| Formula | Space group | Functional | Lattice constant a [Å] | Lattice constant c [Å] |
|---|---|---|---|---|
| NbPb2 intermetallic | P6_222, #180 | DFT-r2SCAN | 5.618 | 7.624 |